According to rev-vdW-DF2, Mo((CH3)3CN)2(N(CH3)2)2 adsorbed on Si-terminated tetragonal MoSi2(112) precovered with 15.7 Si per nm² (1.65 nm² cell) (remark: the surface itself rearranges; the layer rearranges into a lower form than its reference; the search may have missed a lower arrangement of the layer; the layer is metastable) has a minimum adsorbate–surface Mo–Si distance of 2.96 Å, a minimum adsorbate–surface N–Si distance of 1.76 Å, a r_max(C–C), adsorbate-internal bonds of 1.54 Å, a longest intra-adsorbate Mo-N bond length of 2.21 Å and a longest intra-adsorbate C-N bond length of 1.50 Å.
At the rev-vdW-DF2 level, MoOI2 adsorbed on the Mo(110) surface precovered with 14.3 × 10^14 Si atoms/cm² (A = 1.12 nm²) (remark: the surface itself rearranges) shows a minimum adsorbate–surface Mo–Si distance of 2.42 Å, a minimum Mo-Mo bond length between adsorbate and surface of 2.75 Å, a minimum adsorbate–surface I–Si distance of 2.61 Å, a minimum adsorbate–surface O–Si distance of 1.74 Å, a longest intra-adsorbate Mo-I bond length of 2.98 Å and a Mo–O bond length in the adsorbate of 2.23 Å.